crystal & symmetry & system & functional & result \\
\hline
HfZrNiS₄ & Cm & -1% biaxial strain in the (001) plane & r2SCAN meta-GGA & distance from Hf to its farthest first-shell neighbor 2.907 angstrom; ε⊥ (normal to the (001) plane) 0.598 % \\
HfZrO₄ & Cmmm & at 6 GPa & r2SCAN meta-GGA & distance from Hf to its farthest first-shell neighbor 2.074 angstrom; volume change -2.542 % \\
Hf3TiIr4 & Imm2 & - & r2SCAN meta-GGA & distance from Hf to its farthest first-shell neighbor 3.526 angstrom \\
ferroelectric orthorhombic HfO₂ & - & -2% uniaxial strain along [010] & r2SCAN meta-GGA & distance from Hf to its farthest first-shell neighbor 2.233 angstrom; mean ε_trans 0.570 % \\
Hf₂ZrS₂Se₄ & C2/m & -3% biaxial strain in the (001) plane & r²SCAN+D3(BJ) & distance from Hf to its farthest first-shell neighbor 2.661 angstrom; ε⊥ (normal to the (001) plane) 1.990 % \\
Hf₂AlSi₂ & Immm & - & r2SCAN meta-GGA & distance from Hf to its farthest first-shell neighbor 3.441 angstrom \\
Cu₂CdHfSe₂Te₂ & Fmm2 & - & r2SCAN meta-GGA & distance from Hf to its farthest first-shell neighbor 2.738 angstrom \\
Sc₃HfZr₂Ni₆ & C2/m & +2% biaxial strain in the (001) plane & r2SCAN meta-GGA & distance from Hf to its farthest first-shell neighbor 2.808 angstrom; ε⊥ (normal to the (001) plane) -2.255 % \\
Hf₂ZrTiO₈ & Cmm2 & - & r2SCAN meta-GGA & distance from Hf to its farthest first-shell neighbor 2.102 angstrom \\
HfMoGe & Pnma & - & r2SCAN meta-GGA & distance from Hf to its farthest first-shell neighbor 3.130 angstrom \\
HfGe2 & Cmcm & - & r2SCAN meta-GGA & distance from Hf to its farthest first-shell neighbor 3.127 angstrom \\
HfNbTa₂Ge₂ & Cmcm & - & r2SCAN meta-GGA & distance from Hf to its farthest first-shell neighbor 2.769 angstrom \\